formula, space group, system, theory, remark, result
W5Si3, I4/mcm, "off-center N on Si's site, the 4a Si site", PBEsol + defect scattering theory, not checked against measurements; spin-orbit coupling would change it, "average residual resistivity per at.% over crystal directions, dilute limit 52.5 μΩ cm per at.%"
platinum silicide (PtSi), Pnma, Pt-site Ge, PBEsol + defect scattering theory, "not checked against measurements; the crystal distorts easily, so it may depend on the cell", "average residual resistivity per at.% over crystal directions, dilute limit 50.5 μΩ cm per at.%; a-axis residual resistivity per atomic percent in the dilute limit 49.4 μΩ cm per at.%; b-axis residual resistivity per atomic percent in the dilute limit 45.1 μΩ cm per at.%; c-axis residual resistivity per atomic percent in the dilute limit 56.9 μΩ cm per at.%"
palladium silicide (PdSi), Pnma, Si-on-Pd antisite, RPBE + defect scattering theory, not checked against measurements, "average residual resistivity per at.% over crystal directions, dilute limit 33.8 μΩ cm per at.%"
tantalum silicide (Ta2Si), I4/mcm, O at an interstitial site, LAK + defect scattering theory, not checked against measurements; spin-orbit coupling would change it, "average residual resistivity per at.% over crystal directions, dilute limit 25.4 μΩ cm per at.%"
intermetallic RuAl, Pm-3m, Al-site Ag, RPBE + defect scattering theory, not checked against measurements, residual resistivity per atomic percent in the dilute limit 6.93 μΩ cm per at.%
intermetallic Al4Ca, I4/mmm, interstitial Al, RPBE + defect scattering theory, "not checked against measurements; less reliable, as a host atom has left its site", "average residual resistivity per at.% over crystal directions, dilute limit 20.7 μΩ cm per at.%"
CaSi2, R-3m, "off-center Ca on Si's site, the 6c Si site whose nearest neighbor is Si at 2.38 Å", LAK + defect scattering theory, not checked against measurements; a host atom left its site as it relaxed, "average residual resistivity per at.% over crystal directions, dilute limit 128 μΩ cm per at.%"
Cu, Fm-3m, substitutional Ta impurity, RPBE + defect scattering theory, -, residual resistivity per atomic percent in the dilute limit 15.2 μΩ cm per at.%